First-principles data

Compound  Case  Theory  Remark  Initial-state O 1s BE shift due to the defect for the atom with the lower of 2 distinct values 3.3 Å from its center [eV]  Initial-state ΔBE(O 1s) due to the defect (single atom, higher ΔBE of 2 site types 3.3 Å from defect center) [eV]  Defect-induced initial-state O 1s core-level shift for one atom 3.5 Å from the defect center [eV]  Defect-induced initial-state O 1s core-level shift for one atom 3.7 Å from the defect center [eV]  Defect-induced initial-state O 1s core-level shift for one atom 3.8 Å from the defect center [eV]
SiO<sub>2</sub>-on-silicon system with (110) substrate orientation  Si dangling bond (backed by three O) (charge +1; 4.0 Å into the amorphous SiO2 from the interface; nearest its centre are Si at 0.0 Å, O at 1.6 Å and O at 1.6 Å) in a stack  PBEsol on HSE06 geometries  atoms' shifts narrowly missed their lab check; one small model of the interface; atoms move off their sites  0.69  0.99  0.79  0.33  0.54